Simulation summary

V4AuC3 [P63/mmc]
functional: v2-sregTM
density of states within about 0.4 eV of the Fermi energy: 0.578 states/eV per atom

In₂GaAlSe₆ (indium gallium aluminum selenide) [C2/c], (110) surface, film 8.7 angstroms in thickness
functional: hybrid DFT (HSE06)
E_vac − E_CBM: 4.14 eV

PoTi [P6₃/mmc], (11-20) surface, film 9.3 angstroms in thickness
functional: DFT (r2SCAN)
average distance from each atom to its closest neighbor: 2.774 Å
distance between the top and bottom atomic planes of the slab: 8.134 Å
smallest interatomic separation: 2.664 Å

Na2NiH4 [I4/mmm]
functional: DFT (r2SCAN)
unit cell dimension a: 3.444 Å
c: 11.33 Å

HfTaNi₆ intermetallic [P-6m2]
functional: DFT (r2SCAN)
density of states within about 0.4 eV of the Fermi energy: 0.436 states/eV per atom

Hg₄Se₆Si [Cc], neutral vacant selenium site (site 4 of 6), relative to the pure elements, supercell of 44 atoms
functional: vdW-DF-cx
remark: doubtful: it includes the strain energy of another functional's geometry
formation energy: 1.97 eV

Mg₅ZnO₆ (magnesium zinc oxide) [P-4m2], (110) surface, film 11.9 angstroms in thickness
functional: DFT (LDA)
E_vac − E_CBM: 3.25 eV

C₄GeSi₃ [Amm2]
functional: GFN1-xTB (tight binding)
B_0: 184 GPa

SrCoSi (strontium cobalt silicide) [P4/nmm], (100) surface, film 9.7 angstroms in thickness
functional: mBEEF
density of states within about 0.2 eV of the Fermi energy: 0.801 states/eV per atom

RhPt₆Au intermetallic [P4/mmm], zinc substituting for gold, substituted fraction x = 1/4
functional: DFT (r2SCAN)
energy of substitution: -1.68 eV

YHfPt₄Ga₂ intermetallic [P-6m2], (11-20) surface, film 8.6 angstroms in thickness
functional: HISS
remark: doubtful: it includes the strain energy of another functional's geometry
E_surf: 1.75 J/m2

Mo₂CoNi intermetallic [P4/mmm], neutral vacant molybdenum site, simulation box of 32 atoms
functional: GAM
density of states within about 0.4 eV of the Fermi energy: 0.980 states/eV per atom
spin polarization P close to the Fermi level: -3.21 %
net spin magnetization integrated over the cell: 6.6 μ_B
highest spin moment of any atom: 1.102 μ_B

Ca2Pd3 [P4/mbm], (100) surface, 3.5 Å film
functional: DFT (r2SCAN)
E_surf: 1.00 J/m2

La₆NOSn₂ [Fm-3m], gallium substituting for tin, substituted fraction x = 1/8
functional: DFT (r2SCAN)
remark: doubtful
energy of substitution: 0.90 eV

Au₅Zn₄Al intermetallic [P4/mmm], (110) surface, film 6.7 angstroms in thickness
functional: WC
remark: doubtful
density of states within about 0.2 eV of the Fermi energy: 0.293 states/eV per atom

ZrRhZnIn intermetallic [F-43m], neutral vacant zinc site, relative to the pure elements, supercell of 32 atoms
functional: AM05
remark: doubtful: it includes the strain energy of another functional's geometry
formation energy: 0.63 eV